Computed values

1. TaPd (P4/nmm), Au substituting for Pd, 1 in 16: PBEsol density of states within about 0.4 eV of the Fermi level 0.634 states/eV per atom
2. Ti (#12), substitutional Hf (site 1 of 2), 1 in 36: r2SCAN density of states within about 0.4 eV of the Fermi level 1.265 states/eV per atom
3. SrPd3P (strontium palladium phosphide) (#12), Au substitutional on Pd (12-fold site), 1 in 18: r2SCAN density of states within about 0.4 eV of the Fermi level 0.387 states/eV per atom
4. BaFeRhAs2 (barium iron rhodium arsenide) (#119): MS-B86bl density of states within about 0.4 eV of the Fermi level 0.505 states/eV per atom
5. intermetallic RuSnPb (#46): PBEsol density of states within about 0.4 eV of the Fermi level 0.764 states/eV per atom, shear modulus (Hill average) 56.92 GPa, Young's modulus (Hill average) 147.4 GPa, highest zone-centre vibration of the computed cell 206.7 cm⁻¹, energy of mixing from RuSn2 and RuPb2 in the I4/mcm structure 16.16 meV/atom, Poisson's ratio (Hill average) 0.295
6. intermetallic Co4Pt5Ni (#123): r2SCAN density of states within about 0.4 eV of the Fermi level 0.887 states/eV per atom, spin polarisation near the Fermi level -63.50 %, largest spin moment on one atom 2.182 μB
7. TiWMn4 (F-43m), neutral H interstitial, 24-atom cell: LDA density of states within about 0.4 eV of the Fermi level 1.382 states/eV per atom
8. 1T'-TaTe2, La substitutional on Ta (site 2 of 2), 5.56% La: optB88-vdW (remark: doubtful: the cells may differ in a second way, such as a distortion that only some of them made, so their differences needn't come from the stated change) density of states within about 0.4 eV of the Fermi level 0.436 states/eV per atom
9. intermetallic TiRhAl5 (#123), neutral missing Rh atom, 28-atom cell: rVV10 density of states within about 0.4 eV of the Fermi level 0.445 states/eV per atom
10. IrSn2 (Fm-3m), Pd substituting for Sn, 1 in 16: HSE03 density of states within about 0.4 eV of the Fermi level 0.415 states/eV per atom
11. Cs2PdAuO4 (cesium palladium gold oxide) (#38), neutral Cs interstitial, 32-atom cell: r2SCAN-L density of states within about 0.4 eV of the Fermi level 0.529 states/eV per atom
12. intermetallic Au12AgZn3 (#123), neutral missing Au atom (site 2 of 5), 32-atom cell: OFR2 density of states within about 0.4 eV of the Fermi level 0.289 states/eV per atom
13. MnPtNi2N (manganese platinum nickel nitride) (#123), vanadium substitutional on Mn, 1 in 8: r2SCAN density of states within about 0.4 eV of the Fermi level 0.740 states/eV per atom, spin polarisation near the Fermi level -24.07 %, net spin moment of the cell 1.69 μB, largest spin moment on one atom 3.315 μB
14. intermetallic PdGa5 (#140), neutral N interstitial, 24-atom cell: PBEsol density of states within about 0.4 eV of the Fermi level 0.246 states/eV per atom
15. intermetallic LaPtNi2 (#12): PBEsol (remark: doubtful: it relaxed to a cell whose proportions differ from the given one's by over 8%) density of states within about 0.4 eV of the Fermi level 0.845 states/eV per atom
16. HfTa2SnSe8 (hafnium tantalum tin selenide) (#10): r2SCAN density of states within about 0.4 eV of the Fermi level 0.217 states/eV per atom